{"formula": "BaAg₂SiSe₄", "sg": "I4̄2m, #121", "xc": "DFT-HSE06", "calculated band gap Eg [eV]": 1.28, "observed": "band gap 1.83 eV (tetragonal)"}
{"formula": "Co₂RhNi₂Al₅", "sg": "P4mm, #99", "xc": "DFT-r2SCAN", "remark": "doubtful", "formation energy from the elements [eV atom⁻¹]": -0.71}